First-principles data

* rutile tin dioxide: PBEsol κl,avg (300 K) 36.51 W m-1 K-1, lattice contribution to the thermal conductivity normal to the c axis at 300 K 30.91 W m-1 K-1, c-axis lattice thermal conductivity at 300 K 47.70 W m-1 K-1, average lattice thermal conductivity of the isotopically pure crystal at 300 K 38.39 W m-1 K-1; vs measured: thermal conductivity 30.3 W/(m K) (ceramic, 311 K, 98% SnO2, bulk density 6.62 g/cm3), thermal conductivity 55 W/(m K) (rutile, in the basal plane), thermal conductivity 51.4 W/(m K) (tetragonal, single crystal, along c, 298 K, laser flash)
* Ag3NbS4 [#215]: r2SCAN (remark: doubtful) κl,avg (300 K) 2.429 W m-1 K-1, average lattice thermal conductivity of the isotopically pure crystal at 300 K 2.434 W m-1 K-1
* MgBeO2 [#26]: PET-OMAD-S (machine-learned potential) κl,avg (300 K) 21.78 W m-1 K-1, average lattice thermal conductivity of the isotopically pure crystal at 300 K 22.20 W m-1 K-1
* ScGa2N3 [#36]: PET-OMAD-S+D3(BJ) (machine-learned potential) κl,avg (300 K) 58.57 W m-1 K-1, average lattice thermal conductivity of the isotopically pure crystal at 300 K 61.80 W m-1 K-1